DFT results

Crystal  Case  Theory  Remark  Bader atomic charge Q of the attacked boron centre [e]  q_Bader(leaving O) [e]
BPSG with an atomic ratio B:P:Si = 3:2:14 (modeled as Si₂₈B₆P₄O₇₅)  reaction B-O + HF → B-F + H-O of one molecule with one B-O bond, at one 1.35 Å bond picked for a low transition state, with the attacked B bonded to 3 O, and the leaving O to 1 B and 1 Si at an angle of 155° to the bond, before the molecule comes  r2SCAN+rVV10  the glass is a bond-switching model  2.43  -1.63